slab model of the monoclinic Hf$_{0.5}$Zr$_{0.5}$O$_2$ (001) surface (P21/c, free-standing, 8 cation layers), Hf and Zr ordered on alternate planes, bare slab with its in-plane cell relaxed, areas taken before relaxation by HSE06 on r2SCAN+rVV10 geometries (remark: not checked against measurements; the k-mesh can miss a band edge) → ionisation energy (face with the higher vacuum level) 8.40 eV, ionisation energy (face with the lower vacuum level) 8.23 eV, electron affinity (face with the higher vacuum level) 3.22 eV, electron affinity (face with the lower vacuum level) 3.05 eV, theoretical band gap (counting any surface states) 5.2 eV
aluminum-doped Ga$_{0.75}$Sc$_{0.25}$N, hexagonal BN-like polymorph with planarity enforced, 16.7% cation-site doping, fully relaxed, single Ga$_{28}$Sc$_{12}$Al$_8$N$_{48}$ SQS by r2SCAN+rVV10 → volume per cation site 22.63 Å³, c/a ratio 1.317
MoOI$_3$ on Mo(110) by optB88-vdW//rev-vdW-DF2 (remark: the same calculation in rev-vdW-DF2 missed its lab check on binding energies; some starts fell apart, so it may be short-lived) → harmonic free energy of adsorption at 10 Pa (200 °C) -5.24 eV, harmonic free energy of adsorption at 10 Pa (300 °C) -4.93 eV, harmonic free energy of adsorption at 10 Pa (400 °C) -4.62 eV
hydroxyl-terminated monoclinic HfO$_2$(-111) with 2.3 terminal and 2.3 bridged OH per nm², band of the Hf-O stretch of O bonded to C and Hf (mixed with the antisymmetric Hf-O stretch of O bonded to C and two Hf; one mode per cell) at the reacting site after the step O-H* + Hf(OMe)4 → O-Hf(OMe)3* + MeOH, supercell cross-section 1.3 nm² by PBEsol (remark: not checked against measurements; the product may have lower forms) → infrared intensity (per cell, field normal to the surface) 0.2 km/mol
oxygen vacancy with incorporated fluorine near the interface between amorphous Al$_2$O$_3$ and the amorphous InGaZnO$_4$ beneath it, 1.4 Å deep in a-Al$_2$O$_3$, measured from interface 2 by HSE06 (remark: one site in one model; a nearby site is lower; a lower state of another sort isn't counted; a lower structure may be missing; not checked against measurements) → binding energy (positive if bound) relative to a free F atom (Fermi level at the VBM of amorphous InGaZnO4) 2.89 eV, binding energy (positive if bound) relative to a free F atom (Fermi level at mid-gap of amorphous InGaZnO4) 4.21 eV, binding energy (positive if bound) relative to a free F atom (Fermi level at the CBM of amorphous InGaZnO4) 5.52 eV
amorphous In-Ga-Zn oxide (In:Ga:Zn = 4:2:3), O atom (bonded to 1 In and 2 Zn; to 1 In, 1 Ga and 2 Zn without the defect; 2.80 Å from the defect) at an O vacancy holding one H (charge +1; as H on metal; the missing O was bonded to 1 In, 1 Ga and 1 Zn; nearest metals Ga at 1.9 Å, Zn at 2.3 Å, In at 2.6 Å, Zn at 3.0 Å and In at 3.5 Å) by HSE06 on r2SCAN geometries (remark: such values missed their lab check; a learned potential made the glass) → quadrupole coupling C_Q of ¹⁷O 3.86 MHz
pseudomorphic Ge$_{0.875}$Sn$_{0.125}$(001)-2×1 on the Ge lattice (−1.9% strain), with co-adsorbed H on sites surrounding the reaction site, reaction Cl* + H* → HCl(g) (recombinative desorption) at the two atoms of one dimer (Ge-Cl and Ge-H), periodic surface cell, 2.56 nm² by rev-vdW-DF2//r2SCAN+rVV10 (remark: r2SCAN+rVV10 missed its lab check on barriers; one random arrangement of the alloy) → activation barrier 1.44 eV, reverse barrier (from the adsorbed products) 0.05 eV, overall barrier (largest rise from any state to a later one, desorption included) 1.55 eV
O-terminated TiN(111) with 1 ML O on the sites of the next N layer and H on 1/3 of the O atoms, reaction O-H* + Si(nPr)(OMe)3 → O-Si(nPr)(OMe)2* + MeOH (Si(nPr)(OMe)3 = trimethoxy(propyl)silane), simulation cell cross-section 0.93 nm² by optB88-vdW//r2SCAN+rVV10 (remark: not checked against measurements) → reaction energy (from the separated reactants to the adsorbed products) -1.58 eV, reaction energy (from the separated reactants to the separated products) -0.91 eV, desorption energy of the gaseous product 0.67 eV
the aqueous cleavage of the Ta-O bond of TaO(OH)2-OTaO(OH)2 (a cluster model of Ta2O5) by two HF, 3 further explicit waters, etchant at 1 mol/L, its parts already together, a path on which the metal first binds the new group by r2SCAN-D4/SMD//B3LYP-D4 (remark: this method missed its lab check; includes the metal's uptake of water; the metal may hold too few waters; forms with a further bridge, which can be much lower, were left out) → Gibbs energy of the reactant complex relative to the separated reactants (25 °C) -83.5 kJ/mol, Gibbs energy of the first transition state relative to the separated reactants (Ta-F forms and H transfer, 25 °C) -69.1 kJ/mol, Gibbs energy of the first intermediate relative to the separated reactants (with the bond whole and a new group other than water on the metal, 25 °C) -132.6 kJ/mol, Gibbs energy of the second transition state relative to the separated reactants (Ta-F forms, 25 °C) -85.7 kJ/mol, Gibbs energy of the second intermediate relative to the separated reactants (with the bond whole and a new group other than water on the metal, 25 °C) -101.2 kJ/mol, Gibbs energy of the third intermediate relative to the separated reactants (with the bond whole and a new group other than water on the metal, 25 °C) -169.0 kJ/mol
vapor-phase elimination of atomic H from TiHCl$_2$ to give TiCl$_2$ by r2SCAN-D4//ωB97X-D3(BJ) (remark: not checked against measurements) → bond dissociation energy at 0 K 2.50 eV
fragmentation of gaseous MoOCl(OH)⁺ to MoO(OH)⁺ and a neutral Cl atom by ωB97M-V//ωB97X-D3(BJ) (remark: not checked against measurements) → dissociation energy at 0 K 3.48 eV
gaseous SnCl4(thf), name: tetrachloro(tetrahydrofuran)tin by ωB97M-V//ωB97X-D3(BJ) → Cl 3p share of the orbital emptied by vertical ionization 98 %, root-mean-square radius of the orbital emptied by vertical ionization 1.9 Å
amorphous indium gallium oxide (In:Ga = 1:2 in atomic ratio) with interstitial oxygen, peroxo site, q = 0 geometry: d(O–Ga) = 1.95 Å, d(O–In) = 2.36 Å, d(O′–Ga) = 1.91 Å, d(O′–In) = 2.17 Å, E$_F$ = E$_C$, vs. ½O$_2$ by HISS (remark: a learned potential made the glass; not checked against measurements, and a related check on crystals missed; one site in one model; includes a lasting rearrangement of the glass) → formation energy (charge -2) -2.19 eV
cubic GaP, diffusion of interstitial B, path: the lowest for long-range travel, charge +1 by r²SCAN (remark: not checked against measurements) → migration barrier 0.88 eV, migration volume (positive if pressure raises the barrier) -4.6 Å³, slope of the migration barrier with tensile biaxial strain in the (001) plane (minimum over orientations) 3 meV/%, slope of the migration barrier with tensile biaxial strain in the (001) plane (maximum over orientations) 82 meV/%, slope of the migration barrier with tensile strain under uniaxial stress along [110] (minimum over orientations) 1 meV/%, slope of the migration barrier with tensile strain under uniaxial stress along [110] (maximum over orientations) 61 meV/%
first transition state in the aqueous cleavage of the Ge-Ge bond of GeH(SiH3)2-GeH3 (a cluster model of SiGe) by HF2⁻, 3 further explicit waters, etchant at 1 mol/L, direct path with no adduct; at this point: Ge-F forms and Ge-Ge breaks by ωB97M-V/SMD//B3LYP-D4 → Ge-Ge Wiberg bond order (bond to the leaving group) 0.05, intrinsic atomic orbital charge on the central Ge 0.51 e, intrinsic atomic orbital charge on the leaving Ge -0.39 e, Ge-F Wiberg bond order (forming bond) 0.53
Cu$_2$O(100) with 5.6 bridging OH/nm² (model of native copper oxide), reaction MoCl5 → MoCl4* + Cl*, simulation cell cross-section 1.43 nm² by r2SCAN+rVV10 → Mo-O distance at the transition state (a bond that the reaction forms) 2.02 Å, Cl-Cu distance at the transition state (a bond that the reaction forms) 2.49 Å, Mo-Cl distance at the transition state (a bond that the reaction breaks) 3.62 Å, lower bound on the transition state's imaginary frequency 36 cm-1
clean (111) facet of Cu, CF3C2H4SH adsorbed, simulation cell cross-section 0.88 nm² by r2SCAN+rVV10 → shortest distance from the molecule's S to the surface's Cu 2.34 Å, net Bader charge of the adsorbed molecule 0.04 e
exchange equilibrium [Hf(OH)$_6$]^2- + C$_2$H$_5$NO$_2$ <=> [Hf(C$_2$H$_4$NO$_2$)(OH)$_5$]^2- + H$_2$O in aqueous medium, ligand, in any protonation state: glycinate by ωB97M-V/SMD//B3LYP-D4 with 12 explicit outer waters (remark: not checked against measurements, and ωB97M-V/SMD's mean absolute error on binding constants is 1.8 log units; a structure keeps a stray imaginary mode) → log10 of the equilibrium constant at 25 °C 4.2, standard Gibbs energy of reaction at 25 °C -24.2 kJ/mol
amorphous In-Ga-Zn oxide (In:Ga:Zn = 3:1:1), O atom (bonded to 4 In; 3.34 Å from the defect) at an O vacancy (charge 0; the missing O was bonded to 4 In; nearest metals In at 1.9 Å, In at 2.0 Å, In at 2.6 Å, In at 2.6 Å and In at 3.6 Å) by r²SCAN (remark: such values missed their lab check; a learned potential made the glass) → quadrupole coupling C_Q of ¹⁷O 2.72 MHz, field-gradient asymmetry η 0.47
aqueous conversion of [In(C2H5O7P2)(OH)(H2O)3]⁻ (octahedral, singlet, ligand bound by 2 phosphoryl O, protonated at alcohol O and phosphoryl O) to [In(C2H6O7P2)(OH)2(H2O)3]⁻ (pentagonal bipyramidal, singlet, ligand bound by 2 phosphoryl O, protonated at alcohol O and phosphoryl O ×2), balanced by liquid water; ligand, in any protonation state: 1-hydroxyethane-1,1-diphosphonate by PBE0-D3(BJ)/SMD//B3LYP-D4 with no outer waters (remark: not checked against measurements) → standard Gibbs energy change at 25 °C 39.5 kJ/mol
gas-phase dissociation SnCl(NMe2) → SnCl + NMe2 by PBE0-D3(BJ)//ωB97X-D3(BJ) (remark: not checked against measurements) → bond dissociation energy at 0 K 2.67 eV
individual Al adatom on monolayer graphene by transition-state theory on rev-vdW-DF2 with r2SCAN+rVV10's prefactor (remark: the same calculation in r2SCAN+rVV10 missed its lab check on barriers) → rate per path of hopping in the easiest direction (25 °C) 6e+10 s⁻¹
amorphous SiO$_2$ surface with 4.1 OH groups per nm², band of the twist of CH2 bonded to C and N (mixed with the rock of CH3 bonded to C; 3 modes per cell) at the reacting site after the step O-H* + Hf(NEtMe)4 → O-Hf(NEtMe)3* + HNEtMe, supercell cross-section 1.5 nm² by r2SCAN+rVV10 (remark: such values missed their lab check in r2SCAN+rVV10; one small patch, and a learned potential made the glass; the product may have lower forms) → harmonic wavenumber of the band's lowest mode 1288 cm-1, harmonic wavenumber of the band's highest mode 1329 cm-1
AlMe3 adsorbed on fluorinated bixbyite Y2O3(111), with 9.3 F per nm², 0.52 intact molecules per nm² by r2SCAN+rVV10 (remark: not checked against measurements; one of several forms of this termination; counts from the monomer, though the vapour can be largely dimers) → adsorption energy (negative if bound) -2.20 eV
Si(100)-(2×1), with one F on each dimer atom, etch step (*Si)2(*SiF)Si• + CCl4(g) → (*Si)2(*SiF)SiCl + CCl3(g) (the dangling bond taking Cl from CCl4), 1.18 nm² cell by r2SCAN+rVV10 (remark: not checked against measurements) → adsorption energy before reaction (negative if bound) -0.43 eV, reaction energy (from the separated reactants to the separated products) -1.36 eV, reaction energy (from the separated reactants to the adsorbed products, before desorption) -1.58 eV, desorption energy of the gaseous product 0.22 eV
BMe3 adsorbed on bare NiSi(010), in the setting Pnma, whose b is the shortest axis, coverage 0.89 per nm², intact by rev-vdW-DF2 (remark: not checked against measurements; may include a relaxation of the slab itself; the thin slab distorts; the surface is metastable, as it has a lower form) → adsorption energy (negative if bound) -0.45 eV
gaseous BH2(OH), name: hydroxyborane by binary-encounter-Bethe (BEB) theory on Hartree-Fock orbitals with an ωB97M-V threshold (remark: not checked against measurements) → total electron-impact ionization cross section at 100 eV 4.15 Å², total electron-impact ionization cross section at 200 eV 3.42 Å², total electron-impact ionization cross section at 500 eV 2.06 Å², total electron-impact ionization cross section at 1000 eV 1.27 Å²
gaseous PH2Ph, name: phenylphosphine by ωB97M-V//ωB97X-D3(BJ) → C 2p share of the orbital emptied by vertical ionization 90 %, H 1s share of the orbital emptied by vertical ionization 5 %, root-mean-square radius of the orbital emptied by vertical ionization 2.0 Å
aqueous conversion of [TiOF(H2O)4]⁺ (distorted octahedral, singlet) to [TiF(OH)2(H2O)2]⁺ (trigonal bipyramidal, singlet), water in the balanced reaction taken as liquid by PBE0-D3(BJ)/SMD//B3LYP-D4 with no outer waters (remark: not checked against measurements) → standard Gibbs energy change at 25 °C 8.9 kJ/mol
reaction Ta(NH2)Cp(CO)* → TaCp(CO)* + NH2* on N-terminated ε-TaN(10-11) by rev-vdW-DF2 → Ta-N distance in the transition state (breaking bond) 2.86 Å, magnitude of the transition state's imaginary frequency (rigid slab) 135 cm-1, net Bader charge on the adsorbate in the transition state -0.64 e, zero-point correction to the forward barrier -0.06 eV
a-InZnO (In:Zn = 1:2), O atom (bonded to 1 In and 3 Zn; 3.68 Å from the defect) at interstitial H (charge +1; as a hydroxyl; nearest metals Zn at 2.4 Å, Zn at 2.6 Å, Zn at 2.6 Å, In at 2.7 Å and Zn at 2.8 Å) by HSE06 on r2SCAN geometries (remark: such values missed their lab check; a learned potential made the glass) → quadrupole coupling C_Q of ¹⁷O 2.19 MHz
polar orthorhombic (Pca21) HfO2 with Ce on 9.38% of the cation sites, stress-free, one quasi-random Hf29Ce3O64 cell, uniform polarization reversal with the polar and spacer layers swapping roles by PBEsol (remark: the same calculation in r2SCAN+rVV10 missed its lab check; another path to the same state is lower; real films switch at far lower fields) → intrinsic coercive field from the path's steepest slope (forward) 14.9 MV/cm, intrinsic coercive field from the path's steepest slope (backward) 14.8 MV/cm